formula & space group & system & functional & remark & result \\
\hline
monoclinic In3Ga4P3As4 & Cm, No. 8 & substitutional Si on the P site (site 2 of 3), 1 in every 9 substituted & r2SCAN meta-GGA & doubtful & substitution energy 1.90 eV \\
tetragonal InAl2BN4 & P-42m, No. 111 & neutral Li in an interstitial position, 64-site supercell & r2SCAN meta-GGA & - & maximum host-atom displacement Δr_max 0.916 Å \\
Ga3Al4P2As5 & I-4m2 & Zn substituting for Al (next to 2 As and 2 P), 1 in 8 & r2SCAN meta-GGA & - & substitution energy 1.42 eV \\
Rb2PdBrCl2I & Amm2 & - & DFT (PBEsol) & - & formation energy per atom -1.33 eV per atom \\